| compound | symmetry | case | theory | result |
|---|---|---|---|---|
| monoclinic MnP2S6 | C2 | T/K = 300 | r2SCAN+rVV10 | median speed (heat carriers along the best direction) 2.9 km/s; median lifetime (heat carriers along the best direction) 19 ps |
| B2 ScCd | Pm-3m | - | DFT-r2SCAN | mean on site force constant (Sc) 83 N/m; mean on site force constant (Cd) 62 N/m |